* Zr2In (I4/mmm): PET-OMAD-S (machine-learned potential) elastic constant C44 55.87 GPa, Poisson's ratio (Hill average) 0.345, longitudinal speed of sound in a polycrystal 4.246 km/s, transverse speed of sound in a polycrystal 2.065 km/s, elastic Debye temperature 247.1 K
* NaIBr$_2$ (P6$_3$/mmc): DFT (LDA) elastic constant C44 -2.45 GPa